First-principles data

[optB88-vdW//r²SCAN+rVV10] clean cobalt (0001) surface, bis(cyclopentadienyl)cobalt adsorbed on a full inhibitor layer of aniline (bound by aniline → C6H6N* + ½ H2; 2.0 per nm²), less one molecule per cell,, 1.47 nm² cell (remark: not checked against measurements): molecular adsorption energy, E(surface + molecule) − E(surface) − E(molecule) = -1.18 eV
[TASK on r²SCAN geometries] InP (F-43m) with Se on 3.12% of the P sites (6.1×10²⁰ cm⁻³), periodic array of neutral dopants, at the undoped r2SCAN+rVV10 lattice, no spin-orbit coupling (remark: not checked against measurements): impurity scattering potential for electrons (rms matrix element times cell volume) at q = 0.93 Å⁻¹ and 0.90 eV from the conduction band edge = 58 eV Å³
[ωB97M-V/SMD//B3LYP-D4] HF2⁻-mediated Ge–O bond scission in the GeO2 model cluster Ge(OH)2F-OGe(OH)3 in water, 3 further explicit waters, etchant at 1 mol/L, associative path (remark: this method missed its lab check): ΔE(IM3, adduct) relative to separated reactants = -106.8 kJ mol⁻¹, electronic energy of the fourth transition structure (breaking of the Ge–O bond) measured from the reactants at infinite separation = -94.2 kJ mol⁻¹, electronic energy ΔE of the product complex referenced to the free reactants = -118.3 kJ mol⁻¹
[r2SCAN] amorphous Ga-Zn oxide (Ga:Zn = 1:2), O atom (bonded to 1 Ga and 2 Zn; to 1 Ga and 3 Zn without the defect; 3.08 Å from the defect) at an O vacancy (charge +2; the missing O was bonded to 2 Ga and 2 Zn; nearest metals Ga at 2.1 Å, Zn at 2.4 Å, Zn at 2.8 Å, Ga at 3.0 Å and Zn at 3.4 Å) (remark: such values missed their lab check; a learned potential made the glass; includes a lasting rearrangement of the glass): ¹⁷O quadrupolar coupling constant C_Q = 2.91 MHz, quadrupole asymmetry parameter η = 0.77
[HSE06 ΔSCF on r²SCAN geometries] amorphous In-Ga-Zn oxide (In:Ga:Zn = 1:3:2), In atom (with a share of the trapped electrons; neighbours O at 2.08, 2.16, 2.24 and 2.35 Å; nearest metal Ga at 2.70 Å; 2.13 Å from the defect) at an O vacancy holding one H (charge -1; as H on metal; the missing O was bonded to 3 Ga; nearest metals Ga at 1.4 Å, In at 2.1 Å, Zn at 2.4 Å, Ga at 3.3 Å and Ga at 3.4 Å) (remark: not checked against measurements; a learned potential made the glass; metals trap two of the electrons, and in HSE06 such forms are almost never as stable as charge +1; without the cell's charged background, about 0.2 eV higher per unit of positive charge): core-electron binding energy shift ΔCEBE of In 3d from the In mean in the defect-free film = -0.26 eV
[ωB97M-V/C-PCM//B3LYP-D4] HF-mediated Si–N bond breaking with H3O⁺ participation in the Si(OH)F2-NHSiH3 cluster model of SiN_x in aqueous media, 3 further explicit waters, etchant at 1 mol/L, its parts already together, associative path (remark: this method missed its lab check; in ωB97M-V/SMD it lies below a neighboring minimum, so is no barrier from that side): TS2 free energy vs. free reactants (2 H transfers, 25 °C) = 21.2 kJ mol⁻¹
[PBEsol] clean Si(001)-2×1, band of the symmetric Ge-H stretch of GeH2 bonded to Ge and Si (one mode per cell) at the reacting site after the step Ge2H6(g) → Ge2H5* + H* (at neighbouring atoms of two dimers in one row (bare Si and bare Si)), 2.4 nm² cell (remark: the product may have lower forms): mean length of the bonds involved in the stretch = 1.536 Å
[DLPNO-CCSD(T)/CBS//B3LYP-D4 plus ωB97M-V/SMD solvation] solution-phase reaction H2O2 + Si(OH)(SiH3)3 → Si(OH)(OOH)(SiH3)2 + SiH4 (solvent: water), undissociated molecules at 1 mol/L in pure water, no explicit solvent (remark: checked against only a few measurements): Δ_rG(25 °C) = -79.0 kJ mol⁻¹
[r²SCAN + spin-orbit coupling + Boltzmann transport with a constant mean free path] Pd5HgP in #123, r2SCAN structure (remark: the same calculation in r2SCAN missed its lab check; the mean Hall coefficient's sign depends on the scattering that is assumed): initial slope dρ_H/dB of the ordinary Hall resistivity for B ∥ a at 295 K (negative if electron-like) = 1.53 ×10⁻¹⁰ m³/C, initial slope dρ_H/dB of the ordinary Hall resistivity at 295 K for B ∥ c (negative if electron-like) = 0.783 ×10⁻¹⁰ m³/C, ordinary Hall coefficient R_0 in the weak-field limit at 295 K, averaged over directions (negative for electron-like carriers) = 1.28 ×10⁻¹⁰ m³/C
[PBEsol + Landauer transport] planar fault in ScAl (CsCl prototype, starting configuration 1/2[1 -1 1](1 2 1) APB, resulting shift ≈ [0.57 -0.57 0.57]) (remark: the same calculation in r2SCAN missed its lab check on pure metals' clean boundaries; it slid to another displacement vector as it relaxed): area-normalized resistance = 3.85 fΩ m², average electron reflection coefficient = 59.4 %, areal Landauer conductance = 0.1543 ×10¹⁵ S/m²
[B2GP-PLYP-D3(BJ)//ωB97X-D3(BJ)] gas-phase dissociation RuCpMe → RuMe + Cp (remark: not checked against measurements): dissociation energy at 0 K = 4.18 eV
[B3LYP-D4/C-PCM with no outer waters] [WO2(C2O4)(OH)(H2O)]⁻ dissolved in water, distorted octahedral, singlet, ligand bound by 2 carboxyl O; ligand, in any protonation state: oxalate: minimum W–O_carboxyl bond distance = 2.070 Å, W–O(ligand carboxyl) bond length (max.) = 2.160 Å, shortest bond length from W to oxo = 1.732 Å, longest bond length from W to oxo = 1.740 Å, W–OH bond length = 1.915 Å, length of the W–O(aqua) bond = 2.394 Å
[r²SCAN on r²SCAN+rVV10 geometries] fluorinated monoclinic HfO2(-111), with 18.3 F per nm², N atom (bonded to 2 C and Hf; one of 2 alike) of intact adsorbed Hf(NMe2)4, coverage 0.76 per nm² (remark: the surface is metastable, as it has a lower form; a bond of the surface opens): ground-state partial charge on N from Bader analysis = -1.30 e, q_Bader(N) with the core hole (hole charge included) = -1.19 e, number of electrons gained by the adsorbate on core-hole formation from Bader analysis, which overestimates the charge transfer = 0.13, peak-to-peak variation of the initial-state nitrogen 1s shift among like atoms = 0.26 eV
[transition-state theory on r²SCAN+rVV10] amorphous SiO2 with 4.1 OH per nm², reaction O-H* + SiMe2(NMe2)2 → O-SiMe2(NMe2)* + HNMe2 (SiMe2(NMe2)2 = bis(dimethylamino)dimethylsilane), 1.45 nm² cell, gas at 10 Pa (remark: this method missed its lab check on sticking probabilities; one patch of a glass that a learned potential made; the slab has a lower form): log₁₀ of the net reaction rate per surface site (s⁻¹) at 150 °C, side reactions ignored = 2.7, log₁₀ of the net reaction rate per surface site (s⁻¹) at 250 °C, side reactions ignored = 1.3, log₁₀ of the net reaction rate per surface site (s⁻¹) at 350 °C, side reactions ignored = 0.4, log₁₀ of the net reaction rate per surface site (s⁻¹) at 450 °C, side reactions ignored = -0.3
[r²SCAN+rVV10//rev-vdW-DF2] the reaction MoCp2* → Mo(Cp)* + (Cp)* on Mo(321) (remark: this method puts whole depositions too far uphill): reaction energy with each species adsorbed separately = -0.46 eV
[transition-state theory on CCSD(T)//PBE0-D3(BJ)] gas-phase reaction LaEt3 + NH3 → LaEt2(NH2) + C2H6 (remark: not checked against measurements; the reactants first form a complex; the barrier from the reactants' complex may be much higher): log10 of the rate per molecule in s⁻¹ at a co-reactant partial pressure of 100 Pa and 200 °C = 6.0, log10 of the rate per molecule in s⁻¹ at a co-reactant partial pressure of 100 Pa and 300 °C = 5.5, log10 of the rate per molecule in s⁻¹ at a co-reactant partial pressure of 100 Pa and 400 °C = 5.2